linear response in PBEsol predicts that orthorhombic AlCY (Cmcm) has an electron-phonon coupling λ of 0.17.
r2SCAN+rVV10 gives rhombohedral Cl<sub>2</sub>Sn<sub>2</sub>Te (R-3m) a magnetic moment of 0.00 μB/atom.
r2SCAN+rVV10 predicts that vacancy-ordered double perovskite cesium hexachlorotellurate(IV) (Fm-3m) has a magnetic moment of 0.00 μB/atom.
optB86b-vdW predicts that orthorhombic K<sub>2</sub>PdPt (Pmma) has a density of 5.11 g/cm³, an energy above competing phases of 204 meV/atom and a states at Fermi level of 0.63 per eV per atom.
linear response in PBEsol gives hexagonal tungsten monohydride (P6<sub>3</sub>/mmc) an electron-phonon coupling λ of 0.41.
r2SCAN predicts that MoB (I41/amd) has a density of 8.58 g/cm³, an energy above competing phases of -106 meV/atom and a states at Fermi level of 0.32 per eV per atom. As measured, MoB (I41/amd) has a density of 8.8 g/cm³ (α).
r2SCAN+rVV10 gives rhombohedral BiF<sub>6</sub>Zn (R-3) a least plasma energy over polarisations of 1.74 eV, a share of sunlight that a flat surface absorbs of 81 %, a plasmonic quality −ε1/ε2 at 633 nm of 0.00 and a reflectance at 633 nm of 20 %.
r2SCAN, without spin-orbit coupling, averaged at 300 K gives orthorhombic CaLiSb (Pnma) a mean hole mass of 0.31 mₑ.
r2SCAN predicts that monoclinic tin(II) oxide (P2<sub>1</sub>/c) has a magnetic moment of 0.00 μB/atom.
r2SCAN gives tetragonal Ag<sub>3</sub>Sn (I4/mmm) a bulk modulus of 87 GPa.
r2SCAN predicts that Sc3AlN (Pm-3m) has a volume of 17.1 Å³/atom.
r2SCAN gives monoclinic calcium metaphosphate (C2/c) a density of 2.54 g/cm³ and a cohesive energy of 5.59 eV/atom. In the lab, CaP2O6 (tetragonal) shows a density of 2.82 g/cm³.
a calculation of effective masses (r2SCAN on HSE06's structure, without spin-orbit coupling) predicts that monoclinic HgPtS<sub>2</sub> (P2<sub>1</sub>/c) has a mean hole mass of 1.27 mₑ, a density-of-states mass of the electrons of 1.58 mₑ, an electron mass in the lightest direction of 0.27 mₑ, an electron mass in the heaviest direction of 1.43 mₑ, an electrons' distance to the next band at their edge of 1.14 eV and a density-of-states mass of the holes of 3.06 mₑ.
a learned potential, quasi-harmonic to first order, on a structure that the potential relaxed and DFT didn't predicts that orthorhombic B<sub>2</sub>FeMg (Pnma) has a mean linear thermal expansion at 300 K by a learned potential of 10.2 10⁻⁶/K, a mean linear thermal expansion from 300 to 1000 K by a learned potential of 12.3 10⁻⁶/K, a mean Grüneisen parameter at 300 K by a learned potential of 1.57, a thermal pressure coefficient at 300 K by a learned potential of 4.88 MPa/K, a thermal expansion along a at 300 K by a learned potential of 9.6 10⁻⁶/K and a thermal expansion along b at 300 K by a learned potential of 13.3 10⁻⁶/K.
PBEsol predicts that tetragonal P<sub>2</sub>ThY (I4<sub>1</sub>/amd) has a volume of 23.4 Å³/atom.
vdW-DF-cx predicts that hexagonal ClNb<sub>2</sub>S<sub>4</sub>Sb<sub>3</sub> (P-6m2) has a magnetic moment of 0.00 μB/atom.
r2SCAN+rVV10 predicts that trigonal InSb<sub>5</sub> (P-3m1) has a formation energy of 0.02 eV/atom.
r2SCAN predicts that TiP-type zirconium monoarsenide has a root-mean-square Fermi velocity of 4.43 10⁵ m/s.
HSE06 predicts that rhombohedral CdMgS<sub>2</sub> (R-3m) has a calculated least direct gap of 2.63 eV, a density of 4.40 g/cm³ and an energy above competing phases of 86 meV/atom.
r2SCAN predicts that tetragonal HLiPd (P4mm) has a magnetic moment of 0.00 μB/atom.
r2SCAN gives tetragonal AcIn<sub>5</sub>Ir (P4/mmm) a density of 9.28 g/cm³, an energy above competing phases of -7 meV/atom, a cohesive energy of 3.70 eV/atom and a states at Fermi level of 0.33 per eV per atom.
a fit to the RPA's screening (on r2SCAN's bands) predicts that tetragonal AgI<sub>2</sub>Li (I-42d) has an inverse range of the screening of 1.15 Å⁻¹.
r2SCAN predicts that Nowotny–Juza lithium zinc arsenide has a volume of 17.2 Å³/atom.
r2SCAN+rVV10 predicts that LiAgO2 (Pnma) has a frequency of the strongest Raman line of 527 cm⁻¹, a scattering efficiency of the strongest Raman line above 50 cm⁻¹ of 8541.3 10⁻⁹ per cm and steradian, a scattering efficiency of all the Raman lines above 50 cm⁻¹, longitudinal ones aside of 10560.2 10⁻⁹ per cm and steradian, a share of the strongest Raman line in the area of all above 50 cm⁻¹, longitudinal ones aside of 81 % and a highest vibration at Γ, without the longitudinal shift of 616 cm⁻¹.
linear response in PBEsol predicts that tetragonal BaP<sub>2</sub>Sn<sub>2</sub>Sr (P4mm) has an electron-phonon coupling λ of 0.56.
r2SCAN gives half-Heusler RuSbTi a magnetic moment of 0.29 μB/atom.
optB86b-vdW predicts that monoclinic Br<sub>2</sub>Cl<sub>2</sub>GePb (Pm) has a formation energy of -0.92 eV/atom.
r2SCAN gives tetragonal GaGePt (P4/nmm) (wavelength: 1240, thickness: 10) a chroma C* of 11, a share of sunlight that a flat surface absorbs of 31 %, a transmittance of daylight through a film 10 nm thick of 30 %, a width of the hyperbolic range of photon energy of 0.00 eV and a contrast of the reflectance between polarisations at 1240 nm of 6 points.
vdW-DF3-opt2 gives monoclinic ClSTl<sub>3</sub> (C2/m) a magnetic moment of 0.00 μB/atom.
r2SCAN+rVV10 gives trigonal CSnTiV (P-3m1) a volume of 14.0 Å³/atom.
r2SCAN predicts that BaMg2 (P63/mmc) has a formation energy of -0.10 eV/atom. Experiment gives it a formation enthalpy of -6.4 kJ/mol (MgZn2 type (C14), 298 K).
r2SCAN+rVV10 gives paraelectric SbSI (Pnma) a density-of-states mass of the electrons of 1.29 mₑ, an electron mass in the lightest direction of 0.22 mₑ, an electron mass in the heaviest direction of 2.29 mₑ, an electrons' distance to the next band at their edge of 0.05 eV, a density-of-states mass of the holes of 4.87 mₑ and a hole mass in the lightest direction of 0.62 mₑ.